Task: estimate the r²SCAN result for tetragonal HfTiNi$_2$Ge$_4$ (P4mm, #99).
Answer: net magnetization 0.14 Bohr magnetons per atom

Task: estimate the r2SCAN+rVV10 shifted to the HSE06 gap result for C12H24Br2CaN6O7 (C2).
Answer: photon energy at which the direct absorption coefficient reaches 1 μm⁻¹ 5.86 eV, calculated absorption onset energy minus bandgap 0.21 eV, photon energy at which the direct absorption coefficient reaches 10 μm⁻¹ 5.86 eV, linear absorption coefficient (direct transitions, 589 nm) 0.00 per μm and ideal solar cell efficiency for a 0.5 μm thick absorber with direct absorption only 0.0 %

Q: What does r²SCAN give for rhombohedral Y$_2$Au$_3$Sn$_2$ (R$\bar{3}$m, #166)?
A: The mean atoms-in-molecules (AIM) charge on Y is 1.74 e, the mean atoms-in-molecules (AIM) charge on Au is -1.17 e and the mean atoms-in-molecules (AIM) charge on Sn is 0.02 e.

Task: estimate the r2SCAN+rVV10 result for monoclinic Cu$_2$MnTe$_3$ (P2$_1$/m, #11).
Answer: magnitude of the Mn spin magnetic moment with spin-orbit coupling 3.88 μB and total spin moment (SOC included) 3.52 μB per formula unit